{"compound": "PuH2CP2O6", "space_group": "C2/m", "method": "r2SCAN+U", "average Bader volume per Pu atom [Å³]": 15.6, "average Bader volume per H atom [Å³]": 5.5, "average Bader volume per C atom [Å³]": 12.9, "average Bader volume per P atom [Å³]": 3.4, "average Bader volume per O atom [Å³]": 15.4}
{"compound": "CaPdSi2", "space_group": "Cmcm", "method": "r²SCAN", "average Bader volume per Ca atom [Å³]": 13.4, "average Bader volume per Pd atom [Å³]": 22.0, "average Bader volume per Si atom [Å³]": 19.4}
{"compound": "Sc3NiAl2", "space_group": "P4/mmm", "method": "r²SCAN", "average Bader volume per Sc atom [Å³]": 11.9, "average Bader volume per Ni atom [Å³]": 21.9, "average Bader volume per Al atom [Å³]": 25.3}
{"compound": "FeSeS", "space_group": "P21/c", "method": "r²SCAN", "average Bader volume per Fe atom [Å³]": 9.7, "average Bader volume per Se atom [Å³]": 18.4, "average Bader volume per S atom [Å³]": 16.7}
{"compound": "VTl2Te3O12", "space_group": "R-3m", "method": "r²SCAN", "average Bader volume per Tl atom [Å³]": 30.4, "average Bader volume per V atom [Å³]": 6.7, "average Bader volume per Te atom [Å³]": 8.5, "average Bader volume per O atom [Å³]": 13.5}
{"compound": "La4RhAl12", "space_group": "Im-3m", "method": "r²SCAN", "average Bader volume per La atom [Å³]": 22.4, "average Bader volume per Rh atom [Å³]": 32.5, "average Bader volume per Al atom [Å³]": 19.3}
{"compound": "AlIrRhTi", "space_group": "F-43m", "method": "r²SCAN", "average Bader volume per Ti atom [Å³]": 8.7, "average Bader volume per Rh atom [Å³]": 19.0, "average Bader volume per Ir atom [Å³]": 23.7, "average Bader volume per Al atom [Å³]": 5.4}
{"compound": "RhTiGe", "space_group": "P-62m", "method": "r²SCAN", "average Bader volume per Ti atom [Å³]": 10.5, "average Bader volume per Rh atom [Å³]": 18.3, "average Bader volume per Ge atom [Å³]": 16.4}
{"compound": "C13H17NO3", "space_group": "P-1", "method": "r2SCAN+rVV10", "average Bader volume per C atom [Å³]": 9.6, "average Bader volume per H atom [Å³]": 6.0, "average Bader volume per O atom [Å³]": 16.1, "average Bader volume per N atom [Å³]": 10.4}
{"compound": "Pt2Rh2Mo3", "space_group": "P-1", "method": "r²SCAN", "average Bader volume per Mo atom [Å³]": 13.3, "average Bader volume per Rh atom [Å³]": 14.9, "average Bader volume per Pt atom [Å³]": 17.0}
{"compound": "CsHSO4", "space_group": "P21/c", "method": "r²SCAN", "average Bader volume per Cs atom [Å³]": 36.5, "average Bader volume per H atom [Å³]": 1.4, "average Bader volume per S atom [Å³]": 3.7, "average Bader volume per O atom [Å³]": 18.0}
{"compound": "Al3Pd2Ni", "space_group": "P4/mmm", "method": "r²SCAN", "average Bader volume per Ni atom [Å³]": 18.1, "average Bader volume per Pd atom [Å³]": 21.4, "average Bader volume per Al atom [Å³]": 6.5}
{"compound": "TiHfSi2As2", "space_group": "P4mm", "method": "r²SCAN", "average Bader volume per Hf atom [Å³]": 13.2, "average Bader volume per Ti atom [Å³]": 9.9, "average Bader volume per Si atom [Å³]": 17.1, "average Bader volume per As atom [Å³]": 21.4}
{"compound": "V4Rh5Cu", "space_group": "P4/mmm", "method": "r²SCAN", "average Bader volume per V atom [Å³]": 9.7, "average Bader volume per Rh atom [Å³]": 16.8, "average Bader volume per Cu atom [Å³]": 11.2}
{"compound": "Ca6Ni2Ag", "space_group": "Immm", "method": "r²SCAN", "average Bader volume per Ca atom [Å³]": 18.8, "average Bader volume per Ni atom [Å³]": 36.0, "average Bader volume per Ag atom [Å³]": 54.0}
{"compound": "Li2MgIr", "space_group": "P-43m", "method": "r²SCAN", "average Bader volume per Li atom [Å³]": 3.4, "average Bader volume per Mg atom [Å³]": 6.4, "average Bader volume per Ir atom [Å³]": 44.9}
{"compound": "C10H20Cl3NbO2", "space_group": "P-1", "method": "r2SCAN+rVV10", "average Bader volume per Nb atom [Å³]": 11.2, "average Bader volume per H atom [Å³]": 6.3, "average Bader volume per C atom [Å³]": 9.2, "average Bader volume per O atom [Å³]": 11.1, "average Bader volume per Cl atom [Å³]": 31.7}
{"compound": "Ca3Pd2Sn7", "space_group": "Cmmm", "method": "r²SCAN", "average Bader volume per Ca atom [Å³]": 15.5, "average Bader volume per Pd atom [Å³]": 24.9, "average Bader volume per Sn atom [Å³]": 30.2}
{"compound": "In5PdBa", "space_group": "P4/mmm", "method": "r²SCAN", "average Bader volume per Ba atom [Å³]": 25.5, "average Bader volume per Pd atom [Å³]": 22.9, "average Bader volume per In atom [Å³]": 27.5}
{"compound": "Al5Mn2", "space_group": "C2/m", "method": "r²SCAN", "average Bader volume per Mn atom [Å³]": 17.1, "average Bader volume per Al atom [Å³]": 13.5}
{"compound": "In2LaSb2", "space_group": "Cmcm", "method": "r2SCAN+rVV10", "average Bader volume per La atom [Å³]": 23.6, "average Bader volume per In atom [Å³]": 26.9, "average Bader volume per Sb atom [Å³]": 33.9}
{"compound": "LaAsOSe2", "space_group": "P4/nmm", "method": "r2SCAN+rVV10", "average Bader volume per La atom [Å³]": 19.0, "average Bader volume per As atom [Å³]": 19.7, "average Bader volume per O atom [Å³]": 12.6, "average Bader volume per Se atom [Å³]": 29.6}
{"compound": "RuLaSi2", "space_group": "P21/m", "method": "r²SCAN", "average Bader volume per La atom [Å³]": 21.3, "average Bader volume per Ru atom [Å³]": 20.3, "average Bader volume per Si atom [Å³]": 17.5}
{"compound": "Al6ZnCuLa2", "space_group": "P4mm", "method": "r²SCAN", "average Bader volume per La atom [Å³]": 23.0, "average Bader volume per Cu atom [Å³]": 25.4, "average Bader volume per Zn atom [Å³]": 25.2, "average Bader volume per Al atom [Å³]": 17.1}
{"compound": "CaCs2At2Cl2", "space_group": "I4/mmm", "method": "r2SCAN+rVV10", "average Bader volume per Cs atom [Å³]": 38.8, "average Bader volume per Ca atom [Å³]": 13.7, "average Bader volume per At atom [Å³]": 63.2, "average Bader volume per Cl atom [Å³]": 33.3}
{"compound": "Co10ZrSc", "space_group": "Pmmm", "method": "r²SCAN", "average Bader volume per Sc atom [Å³]": 10.8, "average Bader volume per Zr atom [Å³]": 13.9, "average Bader volume per Co atom [Å³]": 13.1}
{"compound": "Rh7Y4Si6", "space_group": "Im-3m", "method": "r²SCAN", "average Bader volume per Y atom [Å³]": 13.6, "average Bader volume per Rh atom [Å³]": 18.9, "average Bader volume per Si atom [Å³]": 15.9}
{"compound": "AuPd2Mo", "space_group": "R3m", "method": "r²SCAN", "average Bader volume per Mo atom [Å³]": 14.1, "average Bader volume per Pd atom [Å³]": 15.6, "average Bader volume per Au atom [Å³]": 17.5}
{"compound": "TiZnSb2O6", "space_group": "P1", "method": "r²SCAN", "average Bader volume per Zn atom [Å³]": 10.0, "average Bader volume per Ti atom [Å³]": 7.6, "average Bader volume per Sb atom [Å³]": 18.7, "average Bader volume per O atom [Å³]": 13.5}
{"compound": "inverse spinel Ga2CoO4", "space_group": "Imma", "method": "r2SCAN+U", "average Bader volume per Co atom [Å³]": 8.5, "average Bader volume per Ga atom [Å³]": 7.9, "average Bader volume per O atom [Å³]": 11.9}
{"compound": "PaBiRb2O6", "space_group": "Fm-3m", "method": "r²SCAN", "average Bader volume per Rb atom [Å³]": 21.7, "average Bader volume per Bi atom [Å³]": 12.8, "average Bader volume per Pa atom [Å³]": 15.4, "average Bader volume per O atom [Å³]": 14.5}
{"compound": "Cu2CeLa3O8", "space_group": "P4mm", "method": "r2SCAN+U", "average Bader volume per La atom [Å³]": 17.7, "average Bader volume per Ce atom [Å³]": 15.8, "average Bader volume per Cu atom [Å³]": 12.7, "average Bader volume per O atom [Å³]": 12.7}